First-principles data

Q: What does r²SCAN give for cubic Ru$_4$Ca$_3$Si$_4$ (No. 217)?
A: The colour CIELAB (L*) is 70, the colour CIELAB (a*) is 0.00, the colour CIELAB (b*) is 6 and the colour CIELAB (C*) is 6.

Q: What does r²SCAN give for L10 CrPt (P4/mmm)?
A: The colour CIELAB (L*) is 80, the colour CIELAB (a*) is -4, the colour CIELAB (b*) is -9 and the colour CIELAB (C*) is 10.

Q: What does r²SCAN give for ScRuSi2 (Pnma)?
A: The colour CIELAB (L*) is 75, the colour CIELAB (a*) is -1, the colour CIELAB (b*) is 2 and the colour CIELAB (C*) is 2.

Q: What does r²SCAN give for rhombohedral AuAgMgSr (No. 160)?
A: The colour CIELAB (L*) is 86, the colour CIELAB (a*) is -2, the colour CIELAB (b*) is 5 and the colour CIELAB (C*) is 5.

Task: estimate the r²SCAN result for YPtAu (Cmcm).
Answer: colour CIELAB (L*) 74, colour CIELAB (a*) -4, colour CIELAB (b*) 1 and colour CIELAB (C*) 4

Task: estimate the r²SCAN result for TaW3Mo8 (Immm).
Answer: colour CIELAB (L*) 80, colour CIELAB (a*) 3, colour CIELAB (b*) -1 and colour CIELAB (C*) 3

Task: estimate the r²SCAN result for cubic Rh$_5$PtTe$_8$ (No. 216).
Answer: colour CIELAB (L*) 76, colour CIELAB (a*) 0.00, colour CIELAB (b*) 4 and colour CIELAB (C*) 4

Task: estimate the r²SCAN result for Sc2MgPd5 (Pbam).
Answer: colour CIELAB (L*) 81, colour CIELAB (a*) -1, colour CIELAB (b*) 1 and colour CIELAB (C*) 2

Q: What does r²SCAN give for AuBi (Cmcm)?
A: The colour CIELAB (L*) is 85, the colour CIELAB (a*) is 1, the colour CIELAB (b*) is 3 and the colour CIELAB (C*) is 3.

Q: What does r²SCAN give for rhombohedral Zn$_{12}$Ag$_5$La$_2$ (No. 166)?
A: The colour CIELAB (L*) is 85, the colour CIELAB (a*) is -4, the colour CIELAB (b*) is 4 and the colour CIELAB (C*) is 5.

Q: What does r2SCAN+rVV10 give for AuInSb (P3m1)?
A: The colour CIELAB (L*) is 91, the colour CIELAB (a*) is 0.00, the colour CIELAB (b*) is -2 and the colour CIELAB (C*) is 2.

Q: What does r²SCAN give for orthorhombic Bi$_2$Pt$_3$Sb (No. 63)?
A: The colour CIELAB (L*) is 86, the colour CIELAB (a*) is 1, the colour CIELAB (b*) is 8 and the colour CIELAB (C*) is 8.